Computed values

| crystal | space group | theory | volume [Å³/atom] |
|---|---|---|---|
| ScPd2Ag | P4/mmm | hybrid DFT (HSE06) | 16.4 |
| BaAu2GaGe | I-4m2 | hybrid DFT (HSE06) | 23.3 |